Ga-Zn-O in the amorphous phase (Ga:Zn at. ratio 1:5), O atom (neighbours Ga at 1.85 Å (which has 3 O), Zn at 1.97 Å (4 O), Zn at 2.02 Å (4 O), Zn at 2.26 Å (5 O); 2.92 Å from the defect) at an O vacancy with one H 3.4 Å away (charge 0; as H on metal; the missing O was bonded to 1 Ga and 3 Zn; the metals nearest to the vacant site are Ga at 1.6 Å, Zn at 1.9 Å, Zn at 2.4 Å, Zn at 2.5 Å and Zn at 3.3 Å)
functional: r2SCAN
remark: not checked against measurements; a learned potential made the glass; the structure isn't a minimum in HSE06; this form is never the stable one in HSE06
isotropic ¹⁷O hyperfine constant a$_{iso}$: -27.5 MHz
smallest-magnitude principal value of the ¹⁷O hyperfine tensor: -12.4 MHz
principal value of A(¹⁷O) with the second-largest magnitude: -12.6 MHz
largest-magnitude principal value of the ¹⁷O hyperfine tensor: -57.6 MHz